| Formula | Symmetry | Case | Theory | Result |
|---|---|---|---|---|
| Al₂AuCaPt | P4/nmm | neutral Ca-site vacancy (V_Ca), vs. pure elements, 30 atoms/cell | DFT-r2SCAN | E_form 3.26 eV |
| CrLiSe₂ | R3̄m | (112̄0) facet, thickness t = 11.0 Å | DFT-r2SCAN | E_vac − E_VBM 5.10 eV |